Computed values

MnCoNi₁₄ [Amm2]; PBEsol; ΔE_f: 0.00 eV atom⁻¹
BiGaSO₆ [P312]; r2SCAN (remark: doubtful: two programs disagree under PBEsol); ΔE_f: -1.34 eV atom⁻¹
MgHg₂Zn₃Te₆ [Pmm2]; PET-OMat-S (machine-learned potential); ΔE_f: -0.42 eV atom⁻¹
AuAg₃ [Pmm2]; PET-OMAD-S (machine-learned potential); ΔE_f: -0.03 eV atom⁻¹
SnPtS₂Te₂ [Imm2]; r2SCAN; ΔE_f: -0.33 eV atom⁻¹
Rb₂InH₅ [P4/mmm]; PBEsol; ΔE_f: -0.09 eV atom⁻¹
Ag2HgSnS2Se2 [C2]; PBEsol; ΔE_f: -0.22 eV atom⁻¹
Na₂ScFeO₄ [P2/m]; PBEsol; ΔE_f: -2.16 eV atom⁻¹
Ca6TaSO7 [F-43m]; LAK (remark: doubtful: it includes the strain energy of another functional's geometry); ΔE_f: -2.95 eV atom⁻¹
Cd₄ZnSe₅ [R3̄m]; LDA (remark: doubtful: it includes the strain energy of another functional's geometry); ΔE_f: -0.47 eV atom⁻¹
Hf₅Mn₄Fe [P4/mmm]; LDA (remark: doubtful); ΔE_f: -0.20 eV atom⁻¹
Ba6Zn2CdIn3 [Immm]; mBEEF (remark: doubtful: it includes the strain energy of another functional's geometry); ΔE_f: -0.38 eV atom⁻¹
NiFe [R3̄m]; SevenNet-l3i5 (machine-learned potential); ΔE_f: -0.04 eV atom⁻¹
Mg₂Cd₂S₂TeSe [Pm]; SCAN (remark: doubtful: it includes the strain energy of another functional's geometry); ΔE_f: -1.06 eV atom⁻¹
Sc3Ag3VTe8 [R-3m]; r2SCAN; ΔE_f: -0.78 eV atom⁻¹
Mg₄La₄Zn₃CdIn₄ [P4̄3m]; GAM; ΔE_f: -0.23 eV atom⁻¹
LaLuSi₂ [Amm2]; MS-B86bl (remark: doubtful: it includes the strain energy of another functional's geometry); ΔE_f: -0.68 eV atom⁻¹
SrNi₂Sn₂ [I4/mmm]; RPA@r²SCAN; ΔE_f: -0.40 eV atom⁻¹
NaZnCoH6 [P312]; PBEsol; ΔE_f: -0.13 eV atom⁻¹
ZrCoGa₂ [Cmcm]; PET-OMat-S (machine-learned potential); ΔE_f: -0.52 eV atom⁻¹
Nb7Sn [I4/mmm]; MACE-MPA-0 (machine-learned potential); ΔE_f: -0.05 eV atom⁻¹
PtAuSn₆ [R3̄]; LDA (remark: doubtful: it includes the strain energy of another functional's geometry); ΔE_f: -0.19 eV atom⁻¹
LaP [Pm-3m]; MS0; ΔE_f: -1.27 eV atom⁻¹ [lab value: LaP (NaCl type, Fm-3m): formation enthalpy = -72.2 kcal/mol, or -1.57 eV/atom]
Pd3Cu3Sn2 [Pmmm]; r2SCAN; ΔE_f: -0.26 eV atom⁻¹